| Formula | Space group | Functional | Remark | Directionally averaged lattice thermal conductivity κ_L at 300 K [W/m·K] | κ_l,avg (300 K, no isotope scattering) [W/m·K] |
|---|---|---|---|---|---|
| HfGeO4 | Pmmm | DFT-PBEsol | doubtful: two programs disagree under PBEsol | 8.316 | 8.363 |